First-principles data

| crystal | space group | functional | DOS within ~0.4 eV of EF [states/eV per atom] |
|---|---|---|---|
| W₃SnS₄Se₄ | No. 6 | r2SCAN+D3(BJ) | 0.206 |
| Ir2Ni | Pnma | r2SCAN+SOC | 1.253 |